LiSn3 in F-43m, #216; DFT-r2SCAN; density ρ 5.17 g/cm^3; ΔE vs. competing phases 52 meV/atom; E_coh 2.92 eV per atom; DOS(EF) 0.25 per eV per atom
Rh2BeH2 in I4/mmm, #139; DFT-r2SCAN; density ρ 8.72 g/cm^3; ΔE vs. competing phases 46 meV/atom; E_coh 4.08 eV per atom; DOS(EF) 0.35 per eV per atom
YTi2O5F in P21/m; DFT-r2SCAN; density ρ 4.21 g/cm^3; ΔE vs. competing phases 7 meV/atom; E_coh 6.80 eV per atom
NaPbSnH in P3m1, #156; DFT-r2SCAN; density ρ 5.59 g/cm^3; ΔE vs. competing phases 102 meV/atom; E_coh 2.42 eV per atom